Calculated properties

## Cu6Si2O7 in P2/c
SevenNet-0 (machine-learned potential) results
formation energy from the elements: -1.23 eV per atom

## yttrium pyrogermanate in P43212
r2SCAN results
formation energy from the elements: -2.85 eV per atom

## Pt3Ge in P63/mmc
r2SCAN results
formation energy from the elements: -0.10 eV per atom

## PdInF6 in P21/c
PBEsol results
formation energy from the elements: -1.84 eV per atom

## RuCoNiAl3 in P-3m1, P-3m1-type order, 100% pairs of dissimilar atoms
r2SCAN results
formation energy from the elements: -0.68 eV per atom

## ScTiMn4 in P4/mmm
PBEsol results
formation energy from the elements: -0.07 eV per atom

## XeN2O4F2 in P-1
r2SCAN+D3(BJ) results
formation energy from the elements: -0.34 eV per atom

## Cu2HgSiSeTe3 in P1
PET-OMAD-S (machine-learned potential) results
formation energy from the elements: -0.05 eV per atom

## SrCaW2O8 in I-4
GAM results
formation energy from the elements: -2.33 eV per atom

## LaYNi4Si4 in Cmmm
r2SCAN+rVV10 results
formation energy from the elements: -0.83 eV per atom

## Ge4SnSTe2Se2 in C2/m
AM05 results
remark: doubtful: it includes the strain energy of another functional's geometry
formation energy from the elements: -0.17 eV per atom

## CCl2OS in P21/c
SevenNet-l3i5+D3(BJ) (machine-learned potential) results
remark: doubtful: it relaxed to a cell whose proportions differ from the given one's by over 8%
formation energy from the elements: -0.51 eV per atom

## BaAg2SnSe4 in P-42c
BLYP results
remark: doubtful: it includes the strain energy of another functional's geometry
formation energy from the elements: -0.64 eV per atom

## MoRh4Cu in I422
PBEsol results
formation energy from the elements: 0.21 eV per atom

## Au4B4TeSSe6 in P1
PBEsol results
formation energy from the elements: 0.03 eV per atom

## Ba5As2OSe in P4/mmm
SevenNet-0 (machine-learned potential) results
formation energy from the elements: -1.61 eV per atom